Calculated properties

GeHfO$_{4}$ (#119) by revTPSS -> direction-averaged hole mass m$_{h}$ (harmonic mean) 3.381 m₀